Calculated properties

WMoSe4, sheet; WC (remark: doubtful); effective mass of electrons: 0.49 mₑ
platinum monosilicide (PtSi) in P213, #198; SCAN; density of states within about 0.2 eV of the Fermi energy: 0.178 states/eV per atom